At the r2SCAN with HSE06's shift level, a-(SiO2)0.64(BaO)0.36 (remark: a learned potential made the glass) shows a theoretical Tauc-plot optical bandgap of 6.12 eV and a n at 633 nm of 1.623.

According to r2SCAN with HSE06's shift, amorphous Zr68Ta32 oxide (remark: a learned potential made the glass) has a theoretical Tauc-plot optical bandgap of 4.83 eV and a n at 633 nm of 2.188.

At the r2SCAN level, a-(ZrO2)0.947(Al2O3)0.053 (remark: a learned potential made the glass) shows a dielectric constant κ (static) of 21.3.

At the r2SCAN+rVV10 level, a-ZnO–SnO2 (78 mol% ZnO, 22 mol% SnO2) (remark: a learned potential made the glass) shows a density ρ of 6.001 g/cm³, a modulus of elasticity of 106 GPa, an average number of nearest neighbors per cation of 4.65, an average distance between bonded atoms of 2.015 Å and a formation energy per atom (E_form) of -1.63 eV/atom.

At the r2SCAN with HSE06's shift level, a-In6Se94 (at.%) (remark: a learned potential made the glass) shows a n at 1550 nm of 2.732.

According to r2SCAN with HSE06's shift, amorphous Ge36As21Se25S18 (remark: a learned potential made the glass) has a n at 1550 nm of 3.254.

At the r2SCAN level, a-Si0.54Mg0.46O0.72N0.55 (remark: a learned potential made the glass) shows a dielectric constant κ (static) of 9.06.

At the r2SCAN level, amorphous Si51C24H13N12 at 2.488 g/cm³ (remark: a learned potential made the glass) shows a dielectric constant κ (static) of 11.4.

According to r2SCAN with HSE06's shift, a-(Al2O3)0.554(SiO2)0.347(B2O3)0.099 (remark: a learned potential made the glass) has a theoretical Tauc-plot optical bandgap of 5.97 eV and a n at 633 nm of 1.619.

According to r2SCAN, W72Ni13B15 metallic glass (at.%) (remark: a learned potential made the glass) has a density ρ of 16.78 g/cm³, a mean number of nearest neighbours of 12.2, an average distance between bonded atoms of 2.718 Å and a formation energy per atom (E_form) of 0.199 eV/atom.

According to r2SCAN with HSE06's shift, a-Ge39Si23Se38 (at.%) (remark: a learned potential made the glass; this method failed a lab check: Tauc gap, between like materials) has a theoretical Tauc-plot optical bandgap of 0.942 eV.

At the r2SCAN with HSE06's shift level, amorphous Ta35La34Hf31 oxide (remark: a learned potential made the glass) shows a theoretical Tauc-plot optical bandgap of 5.08 eV and a n at 633 nm of 2.066.

According to r2SCAN with HSE06's shift, a-(SnO2)0.788(Ga2O3)0.212 (remark: a learned potential made the glass) has a n at 633 nm of 2.051.

According to r2SCAN, a-(Ta2O5)0.613(TiO2)0.226(SiO2)0.161 (remark: a learned potential made the glass) has a dielectric constant κ (static) of 17.6.

According to r2SCAN, a-(HfO2)0.882(TiO2)0.092(Al2O3)0.026 (remark: a learned potential made the glass) has a dielectric constant κ (static) of 20.2.

According to r2SCAN with HSE06's shift, a-Ge40As22Se38 (at.%) (remark: a learned potential made the glass; this method failed a lab check: Tauc gap, between like materials) has a theoretical Tauc-plot optical bandgap of 0.796 eV.

According to r2SCAN+rVV10, a-(SiO2)0.94(ZnO)0.06 (remark: a learned potential made the glass) has a density ρ of 2.326 g/cm³, a modulus of elasticity of 62.9 GPa, an average number of nearest neighbors per cation of 3.94, an average distance between bonded atoms of 1.630 Å and a formation energy per atom (E_form) of -2.90 eV/atom.

According to r2SCAN+rVV10, a-B0.7Si0.3O1.1N0.37 (remark: a learned potential made the glass) has a density ρ of 2.152 g/cm³, a modulus of elasticity of 57.5 GPa, an average number of nearest neighbors per cation of 3.27, an average distance between bonded atoms of 1.491 Å and a formation energy per atom (E_form) of -2.17 eV/atom.

According to r2SCAN, a-(ZrO2)0.582(Al2O3)0.199(La2O3)0.142(Nb2O5)0.078 (remark: a learned potential made the glass) has a dielectric constant κ (static) of 19.6.

According to r2SCAN, amorphous Hf60Y16Zr16Mg8 oxide (remark: a learned potential made the glass) has a dielectric constant κ (static) of 19.7.

According to r2SCAN, a-(HfO2)0.529(Al2O3)0.235(La2O3)0.235 (remark: a learned potential made the glass) has a dielectric constant κ (static) of 17.7.

At the r2SCAN level, a-HfO2–TiO2 (64 mol% HfO2, 36 mol% TiO2) (remark: a learned potential made the glass) shows a dielectric constant κ (static) of 21.9.

At the r2SCAN with HSE06's shift level, a-(SnO2)0.766(Ga2O3)0.143(HfO2)0.091 (remark: a learned potential made the glass) shows a n at 633 nm of 2.041.

At the r2SCAN with HSE06's shift level, a-(ZrO2)0.526(SiO2)0.421(Sc2O3)0.053 (remark: a learned potential made the glass) shows a theoretical Tauc-plot optical bandgap of 5.43 eV and a n at 633 nm of 1.916.